Simulation summary

gaseous O3⁻ (doublet, anion of: ozone) was studied in ωB97X-D3(BJ), where its ZPE correction equals 0.169 eV.

Within DFT (r2SCAN), F_i in monoclinic ZrO2 (charge -1) (remark: such values missed their lab check, which had only other elements) is found to have an initial-state Zr 3d core-level shift ΔE_B with respect to the perfect crystal for the atom at 2.2 Å from the defect centre of -0.10 eV, an initial-state Zr 3d core-level shift ΔE_B with respect to the perfect crystal for the atom at 2.3 Å from the defect centre of -0.01 eV, an initial-state Zr 3d core-level shift ΔE_B with respect to the perfect crystal for the atom at 2.4 Å from the defect centre of 0.18 eV, a zirconium 3d initial-state core-level shift (CLS) in binding energy with respect to the pristine crystal, for the one atom with the lower value among 2 inequivalent types 3.1 Å from the center of the defect of -0.15 eV, an initial-state ΔE_B(Zr 3d) w.r.t. perfect crystal (one atom at r = 3.1 Å from defect center, higher-valued of 2 site types at this r) of -0.08 eV and an initial-state Zr 3d core-level shift ΔE_B with respect to the perfect crystal for the atom at 3.3 Å from the defect centre of -0.20 eV.

Within r2SCAN+rVV10, a gain peak (mostly the O-H stretch of hydrogen-bonded OH bonded to Si; the lower in wavenumber of 2 such) in the infrared difference spectrum (after less before, reacting groups only, field normal to the surface, 20 cm-1 line width) of the step O-H* + Hf(NEtMe)4 → O-Hf(NEtMe)3* + HNEtMe on a-SiO2 terminated by OH at an areal density of 4.1 nm⁻² (1.5 nm² cell) (remark: not checked against measurements; one small patch, and a learned potential made the glass; the product may have lower forms) is found to have an IR intensity gained per cell (single-line equivalent at equal height) of 370 km/mol.

Within a mean-field microkinetic model on optB88-vdW//rev-vdW-DF2 (worse than guessing on published processes), thermal ALD of Mo on Mo(110) using MoO2(acac)2 followed by O2 (doses: 10 Pa for 2 s then 100 Pa for 10 s, with 5 s purges, acac: acetylacetonate) (remark: this model missed its lab check; the model has no sink for the precursor's carbon, so any that stays limits growth; saturation is unsure, as dense layers rebuild the surface; no growth of Mo, with solid C favoured; that may be false, as this functional puts deposition too far uphill) is found to have a net per-cycle Mo growth at 200 °C of 0.00 atoms/nm² and a net per-cycle Mo growth at 300 °C of 0.00 atoms/nm².

an O vacancy near the interface of amorphous HfO2 on amorphous Al2O3 (1.7 Å into the amorphous HfO2 from interface 2, at a site bonded to 1 Al + 2 Hf) was studied in hybrid DFT (HSE06) (remark: one site in one model), where its net spin moment, q = -1 equals 1 μB, its shortest Al–Hf separation across the vacancy, charge state -1 equals 2.99 Å and its maximum on-site spin moment from Hirshfeld partitioning, on Hf, charge state -1 equals 0.48 μB.

a layer of O(ads) on Si-terminated hex-MoSi2(10-11) (1.07 nm² cell) was studied in rev-vdW-DF2 (remark: not checked against measurements), where its ΔE_f per adsorbate at 0.9 nm^-2 vs. O2(g), mean equals -3.44 eV.

Within RPBE//PBE0-D3(BJ), the gas-phase reaction Al(iPr-amd)(C2H5)2 → Al(CH3CH(CH3)NC(CH2)NCH(CH3)CH3)(C2H5) + C2H6 (iPr-amd: N,N'-diisopropylacetamidinate) (remark: not checked against measurements) is found to have a heat of reaction, ΔH, at 298 K of 97.4 kJ/mol.

NiSi (Pnma) (MnP-type structure, axes b < a < c, in compression along [010], other stresses relaxed) was studied in DFT (r2SCAN), where its elastic modulus E in the small-strain limit equals 95 GPa.

Al_C in cubic diamond (C) (charge +1, spin 1, about C3v symmetry, nucleus: C with 3 C at 1.51 Å and 1 Al at 1.76 Å, 2.93 Å from the atom with the most spin) was studied in r2SCAN on HSE06 geometries (remark: probably depends on the cell's size; in a test radical the isotropic part was over 25% off the all-electron value), where its isotropic HFCC for ¹³C equals -1.64 MHz and its anisotropic ¹³C HFC A_aniso (A∥ = A_iso + 2A_aniso) equals -0.37 MHz.

the gas-phase reaction Ir(Me-amd)3 + H2O → Ir(OH)(Me-amd)2 + HMe-amd (Me-amd: N,N'-dimethylacetamidinato) was studied in transition-state theory on ωB97M(2)//PBE0-D3(BJ) (remark: not checked against measurements; the saddle lies below the separated products; the barrier from the reactants' complex may be much higher), where its log10 k_eff (s⁻¹) per molecule at 100 Pa co-reactant pressure and 200 °C equals -6.1, its log10 k_eff (s⁻¹) per molecule at 100 Pa co-reactant pressure and 300 °C equals -4.8 and its log10 k_eff (s⁻¹) per molecule at 100 Pa co-reactant pressure and 400 °C equals -3.9.

Within HSE06 (relaxed in HSE06), an O vacancy filled by one H in amorphous In-Ga-Zn oxide, In:Ga:Zn atomic ratio 3:2:1 (23 sampled sites that can trap electrons, Fermi level at the conduction band minimum) (remark: a learned potential made the glass; not checked against measurements) is found to have a proportion of sites with a stable charge of +1 of 100 %.

Within DFT (r2SCAN), a Ga atom (bonded to 4 O at 1.83 to 1.87 Å) in amorphous InGaZnO4 (defect-free, quenched sample 1) (remark: such values missed their lab check; a learned potential made the glass) is found to have a ⁷¹Ga C_Q of -7.4 MHz and an EFG asymmetry parameter η of 0.74.

the reaction ScCp2* → Sc(cyclo[CCHCHCHCH])(Cp)* + H* on Al/Sc-terminated Al3Sc(111) was studied in rev-vdW-DF2 (remark: this method puts whole depositions too far uphill), where its ΔE_r (each adsorbed species calculated separately) equals -0.42 eV.

Within ωB97M-V//ωB97X-D3(BJ), the gas-phase dissociative electron attachment e⁻ + MnH(CO)3 → Mn(CO)3 + H⁻ (remark: not checked against measurements; a ground state's spin is unsure) is found to have an E_th (thermochemical, 0 K) of 1.83 eV.

Within rev-vdW-DF2, adsorbed Sb atom (Sb_ad) on free-standing monolayer 1T-SnSe2 (remark: such values missed their lab check) is found to have a (+2/+1) thermodynamic transition level above the valence band edge of -0.26 eV, a (+2/+1) thermodynamic transition level below the conduction band edge of 0.98 eV and a defect level ε(+2/+1) with respect to the vacuum level of -6.44 eV.

Within r2SCAN+rVV10, the reaction Si-CH3 + HF → Si-F + CH4 of one molecule with one Si-CH3 bond in methyl-terminated OSG (SiCOH) with Me/Si = 1.0 (Si22C22O33H66 cell) (at one 1.84 Å bond picked as typical, with the attacked Si bonded to 3 O and 1 C, and the leaving C to 3 H and 1 Si at angles of 110°, 111° and 112° to the bond, in the product) (remark: the glass is a bond-switching model) is found to have a Bader effective charge of the Si being attacked of 3.28 e and a QTAIM charge of the molecule's F atom of -0.85 e.

Within transition-state theory on CCSD(T)//PBE0-D3(BJ), the gas-phase reaction CdMe2 + HF → CdMeF + CH4 (remark: not checked against measurements; the barrier from the reactants' complex may be much higher) is found to have a log10 k_eff (s⁻¹) per molecule at 100 Pa co-reactant pressure and 200 °C of -1.2, a log10 k_eff (s⁻¹) per molecule at 100 Pa co-reactant pressure and 300 °C of -0.3 and a log10 k_eff (s⁻¹) per molecule at 100 Pa co-reactant pressure and 400 °C of 0.4.

Within TASK on r2SCAN geometries, germanium (space group Fd-3m) substitutionally doped with carbon to 3.4×10²⁰ atoms/cm³ (0.781 atomic percent) (periodic array of neutral dopants, at the undoped r2SCAN lattice, no spin-orbit coupling, conduction band edge taken at L) (remark: not checked against measurements) is found to have an E_c(Γ) − E_CBM in the undoped host of -0.077 eV, a Gamma-valley energy shift with respect to the CB edge due to doping of -0.084 eV, a CBM-referenced energy of the pristine host's conduction valley at 0.81 of the Γ→X path of 0.439 eV and a Δ(E_valley − E_c), doped minus undoped, for the CB valley at 0.81 of Γ→X of -0.009 eV.

the reaction Ru(C6H6)(chd)* → Ru(cyclo[CCHCHCHCHCH])(chd)* + H* on Ru(0001) precovered with 1.3 C6H6 per nm² (1.59 nm² cell, chd: 1,3-cyclohexadiene) was studied in harmonic transition-state theory on RPBE//rev-vdW-DF2 (remark: the barrier may be too high, as the path starts above the reactants' lowest state; the reactant is unbound in this method, so this means little), where its log10 k_fwd (s⁻¹) at 200 °C equals 7.8, its log10 k_fwd (s⁻¹) at 300 °C equals 8.7 and its log10 k_fwd (s⁻¹) at 400 °C equals 9.3.

Within ωB97M-V//ωB97X-D3(BJ), the Fe–H bond in gas-phase FeH (remark: not checked against measurements) is found to have a bond dissociation energy (BDE) at 0 K of 2.06 eV.

Within rev-vdW-DF2 on r2SCAN+rVV10 geometries, the reaction Hf-O + HBr → Hf-Br + H-O of one molecule with one Hf-O bond in non-crystalline HfO2 (mean over 3 typical bonds) (remark: the same calculation in r2SCAN+rVV10 missed its lab check on reaction energies; a learned potential made the glass; the search is unsure in glasses with a metal; many such bonds gave no path; at some sites it includes a lasting rearrangement of the glass) is found to have a ΔE_r with respect to the isolated gas molecule and the empty glass host (exothermic if < 0) of 2.34 eV.

NiScP (Pnma) (r2SCAN structure, axes b < a < c) was studied in DFT (r2SCAN) (remark: its Fermi surface is small, so slight doping could change this greatly), where its Sharvin conductance per unit area through the (111) plane equals 0.0321 ×10¹⁵ S/m².

TaF5 on a β-Si3N4(0001) substrate with NH2 and NH areal densities of 6.0 and 6.0 nm⁻², respectively (coverage 0.67 per nm², intact) was studied in r2SCAN+rVV10, where its shortest interfacial Ta-N bond, adsorbate Ta to substrate N equals 2.23 Å, its length of the shortest N-H···F H-bond, measured from the surface H atom to the acceptor equals 2.11 Å and its largest adsorption-induced change in Ta-F bond length equals 0.051 Å.

Within transition-state theory on r2SCAN+rVV10, the reaction O-H* + RuCp2 → O-Ru(C5H5)* + CpH (RuCp2 = bis(cyclopentadienyl)ruthenium) on native cobalt oxide, modelled as wurtzite CoO(0001) with 5.7 bridging OH/nm² (1.40 nm² cell, gas at 10 Pa) (remark: this method missed its lab check on sticking probabilities; with estimated vibrations) is found to have a log10 A (s⁻¹), reaction from the adsorbed state, 250 °C of 12.9 and a log10 of the rate constant from the adsorbed state in s⁻¹ at 250 °C of -3.6.

Within DFT (r2SCAN), Al at the Mo(110)/β-Si3N4(0001) coincidence interface (substituting for Mo 1.1 Å from the interface plane, one solute atom per 1.05 nm², matched at 15:2 surface cells, rotated by 19.5°, Si3N4 strained by 3.6% and 1.5%) (remark: not checked against measurements; an idealized interface, with no sites tried inside the Si3N4) is found to have an impurity segregation energy with respect to the substitutional position in bulk Mo (negative = attractive) of -0.19 eV.

Within PBEsol ΔSCF on r2SCAN+rVV10 geometries, a surface W atom (bonded to 10 W, and to N of the adsorbate; 0.1 Å above the adsorbate-free surface's top heavy atom; one of 2 alike) beside intact adsorbed 1,2,4-triazole on bare W(110) (coverage 0.88 per nm²) (remark: its lab check passed, but had no case like this) is found to have a W 4f7/2 core-level binding energy relative to E_F (calibrated against one experimental peak) of 31.33 eV and a W 4f7/2 binding energy shift relative to the substrate peak of -0.06 eV.

H3O⁺-assisted cleavage of the Ga–O bond by HF in water for the GaF2(H2O)-OGa(OH)2(H2O) cluster model of Ga2O3 (3 further explicit waters, etchant at 1 mol/L, its parts already together, a path on which the metal first binds the new group) was studied in ωB97M-V/SMD//B3LYP-D4 (remark: this method missed its lab check; includes the metal's uptake of water; the metal may hold too few waters; forms with a further bridge, which can be much lower, were left out), where its Gibbs free energy of association of the separated reactants into the reactant complex at 25 °C equals -34.9 kJ/mol, its relative Gibbs energy of TS1 (Ga-F bond forming and H transfer, 25 °C, separated reactants taken as zero) equals -7.6 kJ/mol, its relative Gibbs energy ΔG of the intermediate (bond uncleaved, incoming non-water group bound to the metal, 25 °C, separated reactants as zero) equals -63.2 kJ/mol, its ΔG‡(TS2) with respect to the separated reactants for Ga–O bond scission at 25 °C equals -22.9 kJ/mol and its free energy of the product complex with respect to the isolated reactants at 25 °C equals -40.8 kJ/mol.

Within rev-vdW-DF2, F atom transfer from adsorbed SiFI3 to the Si-terminated CoSi2(111) surface, leaving SiI3* (remark: this method missed its lab check; a lower path, on which other bonds change too, may exist; only an estimate, as no saddle converged; further bonds break past the saddle) is found to have an activation energy from the adsorbed reactant of 1.25 eV and an E_TS relative to the gas-phase reactant of 0.59 eV.

the TaN(10-11) surface reaction CH3CHCH2* → CH3CHCH* + H* (ε phase, N-terminated slab) was studied in RPBE//rev-vdW-DF2, where its activation energy from the adsorbed reactant equals 0.52 eV and its E_TS relative to the gas-phase reactant equals -0.43 eV.

Within DD-PBE0, a-InGaZnO (In:Ga:Zn = 1:1:4) with one O atom replaced by Cl (at an O site originally bonded to Zn at 1.94 Å, Zn at 1.99 Å, Zn at 2.01 Å, Zn at 2.02 Å) (remark: a learned potential made the glass; not checked against measurements; one site in one model; may include the glass's own relaxation) is found to have a (+1/−1) thermodynamic transition level below the conduction band edge of -0.53 eV.

rutile-structured TiO2 with 2 scandium substituted for titanium and 1 missing oxygen atom per 16 formula units (lowest arrangement found, stress-free, space group P1) was studied in r2SCAN+rVV10 (remark: not checked against measurements; the rutile cell can't hold a distortion that may lower it), where its O-projected weight of the valence band edge equals 0.98, its normalized projection of the CBM onto Ti atoms equals 0.91 and its normalized projection of the CBM onto O atoms equals 0.08.

Within RPBE//r2SCAN+rVV10, the reaction 1/2 H2(g) → H(surface) on H/ML-MoS2 at 5.7 H per nm² (1.40 nm² cell) (remark: not checked against measurements; this coverage is unstable against its neighbours, or a lower structure was missed) is found to have an average ΔE of reaction over the coverage range from zero to the present coverage of 1.49 eV and a mean differential reaction energy over the coverage step from 2.9 per nm² to this coverage of 1.34 eV.